Simulation summary

Calculations on a (100) slab of tetragonal SrRuFeGe2 [No. 119] (8.2 Å film) with HSE06 hybrid DFT yield a vacuum work function of 3.9 eV. With DFT-LDA, we obtain for a (001) slab of tetragonal HgCd2 [No. 139] (13.0 Å film) (remark: doubtful: it includes the strain energy of another functional's geometry) a surface energy γ of 1.0 J/m^2. With DFT-LDA, we obtain for a sheet of beta-H2CoO2 (3 layers) a vacuum work function of 2.0 eV. Calculations on hydrogen substituting for oxygen in ZnAl2O4 spinel [No. 227] (1 in 16) with LAK (remark: doubtful: it includes the strain energy of another functional's geometry) yield a substitution energy of 7.9 eV. Calculations on a neutral I interstitial in TiI2O7 [Cmc21] (40-atom cell) with HSE06 hybrid DFT (remark: doubtful: the cells may differ in a second way, such as a distortion that only some of them made, so their differences needn't come from the stated change) yield a theoretical largest gap near E_F of 2.232 eV. With HSE06 hybrid DFT, we obtain for neutral palladium on the gallium site in tetragonal Pd6CuGa [No. 123] (32-atom cell, from the pure elements) (remark: doubtful: it includes the strain energy of another functional's geometry) a formation enthalpy of 1.9 eV. Calculations on monoclinic Fe2S3N [No. 6] with MACE-MPA-0 (machine-learned potential) yield a V/N of 12 Å^3/atom. With HSE06 hybrid DFT, we obtain for neutral phosphorus on the arsenic site (site 1 of 2) in monoclinic Sc6As3PS2 [No. 12] (36-atom cell, from the pure elements) (remark: doubtful: it includes the strain energy of another functional's geometry) a formation enthalpy of -0.3 eV. With HSE06 hybrid DFT, we obtain for a (001) slab of orthorhombic TaNb2Ge6 [No. 21] (6.7 Å film) a vacuum work function of 4.3 eV. Calculations on tin substituting for aluminum (site 2 of 4) in tetragonal Ti7Cu3Al4 [No. 99] (25% Sn) with optB88-vdW yield an electronic DOS in a window of about ±0.4 eV centered on the Fermi energy of 1.023 states/eV per atom. With DFT (PBEsol), we obtain for the neutral phosphorus vacancy (site 3 of 7) in rhombohedral Ga3Al5P7As [No. 160] (48-atom cell) a theoretical largest gap near E_F of 0.250 eV and a theoretical gap between the highest occupied and lowest unoccupied levels of 0.000 eV. Calculations on monoclinic CuAgAu2In2Al2Te8 [No. 5] with r2SCAN meta-GGA (remark: doubtful: the gap is so narrow that the bands may be inverted) yield an average electron effective mass of 0.05 m0. Calculations on hexagonal V4GaGeC2 [No. 187] with DFT (PBEsol) yield a theoretical VBM–CBM gap of 0.0 eV. With r2SCAN meta-GGA, we obtain for a (101) slab of tetragonal Mg2Sc2Ir4B [No. 139] (18.7 Å film) an electronic DOS in a window of about ±0.2 eV centered on the Fermi energy of 0.231 states/eV per atom. Calculations on a (110) slab of tetragonal Pt2Au [No. 139] (4.0 Å film) with BEEF-vdW (remark: doubtful: it includes the strain energy of another functional's geometry) yield a surface energy γ of 1.5 J/m^2. With r2SCAN meta-GGA, we obtain for monoclinic BeHg4Te5 [No. 8] a V/N of 32 Å^3/atom.